Computed values

B substituting for Si at the Σ3 (112)[1-10] symmetric tilt grain boundary in diamond-cubic Si, replacing Si 3.4 Å from the boundary plane, charge state of -1, 1.45 nm² of boundary per solute by r2SCAN meta-GGA (remark: not checked against measurements; no finite-size charge correction; its zero is rough, as the thin grains aren't like the bulk) → solute binding energy relative to a substitutional site in bulk Si, negative if bound -0.03 eV